DFT results

formula  symmetry  method  elastic Debye temperature [K]
Cu<sub>3</sub>PtY<sub>4</sub>  Pmm2, No. 25  PBEsol  224.8